Q: What does one-shot HSE06 on r²SCAN+rVV10 orbitals and geometries give for a Pca2_1 HfO2 (100) slab in vacuum (6 cation layers) (c as the polar axis, uptake of 4 H2O per surface in a 25 Å² cell) (remark: not checked against measurements; some molecules are loosely bound and turn easily; sensitive to the arrangement of H; the k-mesh can miss a band edge)?
A: The ionisation energy (mean of both faces) is 6.50 eV, the average electron affinity (EA) of the top and bottom surfaces is 0.94 eV and the theoretical energy gap (counting any surface states) is 5.6 eV.

Q: What does one-shot HSE06 on r²SCAN+rVV10 orbitals and geometries give for a Pca2_1 ZrO2 (101) slab in vacuum (8 cation layers) (bulk P ∥ c, 1×2 cell, 1 × [F⁻(ads) on the +P face, substitutional F_O on the −P face] per 74 Å² cell) (remark: this method missed its lab check; the k-mesh can miss a band edge)?
A: The IP (bulk VBM, P⁺ surface) is 8.14 eV and the IE from the bulk valence band edge (P⁻ face) is 8.25 eV.

Q: What does HSE06 on r²SCAN+rVV10 geometries give for a free-standing (100) film of 6 cation layers cut from polar orthorhombic (Pca21) Hf0.5Zr0.5O2 (polar axis c, Hf and Zr in alternate planes, at -1.5% biaxial strain, bare) (remark: not checked against measurements; the k-mesh can miss a band edge)?
A: The ionisation energy of the positively polarised face is 8.27 eV, the IP (P⁻ surface) is 8.46 eV, the depth of the conduction band minimum below the vacuum level of the positive polar face is 3.16 eV, the EA (negative polar face) is 3.36 eV and the theoretical energy gap (counting any surface states) is 5.1 eV.